Calculated properties

LaAgAu in Pmma by DFT-r2SCAN (remark: metallic, and in good metals electrons carry most of the heat) -> Pugh's ductility index (B/G) 4.15, v_l 3.02 km/s, transverse wave speed c_T 1.29 km/s, mean sound velocity v_m 1.46 km/s, Debye temperature 149 K, amorphous limit of the lattice thermal conductivity 0.37 W m⁻¹ K⁻¹
tetragonal Ca₂Rh₄ZnGa₃ intermetallic in P-4m2 by DFT-r2SCAN -> D(E_F) 0.32 per eV per atom
monoclinic La₄Pd₂Sn₅ intermetallic in C2/m by DFT-r2SCAN -> minimum Pd–Sn interatomic distance 2.73 Å, minimum La–Sn interatomic distance 3.25 Å
orthorhombic Ag₃Te₂S in Cmcm by r²SCAN+rVV10 -> ΔE_f -0.02 eV atom⁻¹
orthorhombic Au₂Zn intermetallic in Cmcm by DFT-r2SCAN -> average interband ε₂ between 800 and 2500 nm 38
orthorhombic CoSCl in Pmmn by r²SCAN+rVV10 -> minimum Co–S interatomic distance 2.21 Å, minimum Co–Cl interatomic distance 2.27 Å
monoclinic Na₂PuSbSe₄ in P2/m by r²SCAN+rVV10 -> electron effective mass for density of states calculations 8.1 m_e, N_c at room temperature 5.8e+20 cm^-3, CB1–CB2 separation within the CBM spin channel 0.00 eV, separation between E_c↑ and E_c↓ 0.16 eV, effective mass of holes 14 m_e, hole DOS mass m_dh 5.7 m_e
orthorhombic magnesium nickel antimonide MgNi₆Sb in Pmm2 by DFT-r2SCAN -> ΔE_f -0.07 eV atom⁻¹